Crystal; Space group; Case; Functional; Result
Sc4C2SbAs; P-6m2; -1% biaxial strain in the (11-20) plane; r²SCAN; calculated energy gap 0.00 eV
hexagonal Ba₂SrCl₆; #189; -; AM05; effective mass of electrons 0.59 m_e